Simulation summary

Formula	Symmetry	Theory	Result
AgPdO2	Pmna	r²SCAN	effective mass of holes in the a direction 0.94 m_e; m_h* (∥ c) 1.4 m_e; b-axis hole effective mass 2.4 m_e
TaRb2Br5Cl	I4mm, tetragonal	r2SCAN+rVV10	ab-plane hole mass 13 m_e
PrLaGeCl2	P3m1, trigonal	r2SCAN+rVV10	ab-plane hole mass 0.92 m_e; m_h* (∥ c) 11 m_e
Cu2NaK3P2	Pm, monoclinic	r²SCAN	hole effective mass at 7° from the normal to the ab plane 1.5 m_e; b-axis hole effective mass 1.9 m_e; m_h at 7° to [100] 5.3 m_e
La4AsN2Te2	C2/m, monoclinic	r2SCAN+rVV10	hole effective mass at 5° from the normal to the ab plane 2.4 m_e; b-axis hole effective mass 6.5 m_e; m_h at 5° to [100] 6.9 m_e
SbSO4F3	P212121, orthorhombic	r2SCAN+rVV10	effective mass of holes in the a direction 8.0 m_e; b-axis hole effective mass 11 m_e; m_h* (∥ c) 33 m_e
In2SmKBr6	R3, rhombohedral	r2SCAN+rVV10	ab-plane hole mass 3.0 m_e; m_h* (∥ c) 13 m_e
Eu6SeO12	R-3	r²SCAN	ab-plane hole mass 17 m_e; m_h* (∥ c) 3.8 m_e
SnAg2F7	C2/c, monoclinic	r²SCAN	m_h at 14° to [100] 1.7 m_e; b-axis hole effective mass 9.4 m_e; hole effective mass at 14° from the normal to the ab plane 23 m_e
C12H21NO2	P-1	r2SCAN+rVV10	effective hole mass 25° away from the [110] direction 31 m_e; effective hole mass 4° away from the [1−10] direction 45 m_e
C17H14O	P-1	r2SCAN+rVV10	hole effective mass at 6° from the normal to the ab plane 15 m_e; hole effective mass m_h* at 19° from [010] 20 m_e; effective hole mass 21° away from the [1−10] direction 44 m_e
TiY2BaN4	Cmcm, orthorhombic	r²SCAN	m_h* (∥ c) 0.71 m_e; b-axis hole effective mass 1.1 m_e; effective mass of holes in the a direction 1.6 m_e
Tl2Re3S6	C2/c	r²SCAN	m_h at 4° to [100] 0.51 m_e; b-axis hole effective mass 1.2 m_e; hole effective mass at 4° from the normal to the ab plane 1.4 m_e
CdGeAsP	I212121, orthorhombic	r²SCAN	m_h* (∥ c) 0.19 m_e; effective mass of holes in the a direction 0.39 m_e; b-axis hole effective mass 0.47 m_e
C18S2F10	P-1, triclinic	r2SCAN+rVV10	effective hole mass at 15 degrees from the direction perpendicular to the a–c plane 2.1 m_e; m_h at 15° to [100] 9.0 m_e
TiCrCeO6	P42nm, tetragonal	r2SCAN+U	ab-plane hole mass 4.3 m_e; m_h* (∥ c) 2.9 m_e
NH4SbF6	C2/c, monoclinic	r2SCAN+rVV10	hole effective mass at 3° from the normal to the ab plane 19 m_e; b-axis hole effective mass 32 m_e
Sr2NpO4	Pbam	r²SCAN	m_h* (∥ c) 4.5 m_e; effective mass of holes in the a direction 22 m_e
Se2S	P21	r2SCAN+rVV10	effective mass of holes along c* 0.98 m_e; b-axis hole effective mass 1.1 m_e; effective mass of holes in the a direction 1.3 m_e
WK2Br2Cl4	I4/m, tetragonal	r2SCAN+U+rVV10	ab-plane hole mass 11 m_e; m_h* (∥ c) 18 m_e
TbCaCsBr6	P-31c, trigonal	r2SCAN+rVV10	ab-plane hole mass 4.4 m_e; m_h* (∥ c) 7.8 m_e
Ag2CeCaCl8	P2/m, monoclinic	r2SCAN+rVV10	b-axis hole effective mass 1.1 m_e; effective hole mass 11° away from the [101] direction 12 m_e
Ba2TeS	P63/mmc, hexagonal	r2SCAN+rVV10	ab-plane hole mass 0.90 m_e; m_h* (∥ c) 1.2 m_e
Rb2MnO3	Cmcm	r2SCAN+U	m_h* (∥ c) 1.1 m_e; b-axis hole effective mass 10 m_e; effective mass of holes in the a direction 19 m_e
PbCo3(P2O7)2	P21/c	r2SCAN+U	b-axis hole effective mass 8.7 m_e; hole band mass in a direction inclined at 4° to [001] 36 m_e
Li6NBr3	Ibca, orthorhombic	r²SCAN	effective mass of holes in the a direction 18 m_e; b-axis hole effective mass 19 m_e
Al3Sr2O6F	P-1, triclinic	r²SCAN	hole effective mass m_h* at 18° from [010] 19 m_e; hole effective mass at 19° from the normal to the ab plane 28 m_e
NaAg2CeCl8	P2/m	r2SCAN+rVV10	b-axis hole effective mass 1.5 m_e
RbTl2TmCl6	R-3	r2SCAN+rVV10	ab-plane hole mass 2.4 m_e; m_h* (∥ c) 9.2 m_e
DyBaRbBr6	P-31c, trigonal	r2SCAN+rVV10	ab-plane hole mass 8.3 m_e; m_h* (∥ c) 1.6 m_e
Ba2PI	R-3m, rhombohedral	r2SCAN+rVV10	ab-plane hole mass 5.3 m_e; m_h* (∥ c) 11 m_e
MnPb2BaCl8	P2/m, monoclinic	r2SCAN+U+rVV10	effective hole mass 11° away from the [101] direction 0.98 m_e; effective hole mass 10° away from the [10−1] direction 3.3 m_e; b-axis hole effective mass 4.1 m_e